Computed values

When R-3c PrAlO3(10-14) on Pnma LaGaO3(001) is calculated with r²SCAN+rVV10 with HSE06 band edges (remark: 4f levels left out), the valence offset (film less substrate) is -0.0607 eV and the conduction offset (film less substrate) is -0.121 eV.